Calculated properties

zincblende BeSe [F-43m, cubic] / TASK / computed TASK band gap indirectness (E_dir − Eg): 2.25 eV
Ga2S3 [Imm2, orthorhombic] / TASK / computed TASK band gap indirectness (E_dir − Eg): 0.14 eV
CdScInO4 [Pnma] / TASK / computed TASK band gap indirectness (E_dir − Eg): 0.00 eV
InGaAl5Sb6As [P1, triclinic] / TASK / computed TASK band gap indirectness (E_dir − Eg): 0.29 eV
AgGa2SbS2 [Cmc2_1, orthorhombic] / TASK / computed TASK band gap indirectness (E_dir − Eg): 0.00 eV
HgCdI4 [I-4, tetragonal] / TASK / computed TASK band gap indirectness (E_dir − Eg): 0.00 eV
LaYZnGaGeAsO2 [R3m, rhombohedral] / TASK / computed TASK band gap indirectness (E_dir − Eg): 0.02 eV
AgHg2GaS4 [Pmn2_1, orthorhombic] / TASK / computed TASK band gap indirectness (E_dir − Eg): 0.00 eV
TiSeS2 [P2_1/m, monoclinic] / TASK / computed TASK band gap indirectness (E_dir − Eg): 0.12 eV
AgGa2AsS2 [P-4m2, tetragonal] / TASK / computed TASK band gap indirectness (E_dir − Eg): 0.00 eV
SiP [R3m, rhombohedral] / TASK / computed TASK band gap indirectness (E_dir − Eg): 1.67 eV
In4As2Se9 [P31m, trigonal] / TASK / computed TASK band gap indirectness (E_dir − Eg): 0.67 eV